According to PBEsol on r²SCAN+rVV10 geometries, rutile TiO2 with 1 In for Ti and 1 Sb for Ti in 16 formula units (lowest arrangement found, stress-free, space group P1, the ideal rutile cell's axes a ≤ b) (remark: this method missed its lab check; the rutile cell can't hold a distortion that may lower it) has a high-frequency dielectric constant along a of 6.79, an ion-clamped dielectric constant along b of 6.78 and a high-frequency dielectric constant along c of 8.02.